First-principles data

RPBE predicts that the (100) facet of monoclinic NiPtAl2 (P2_1) has an adsorption energy of OH by RPBE of -0.56 eV, an adsorption energy of Cl by RPBE of -1.00 eV and an adsorption energy of Cl less that of OH by RPBE of -0.44 eV.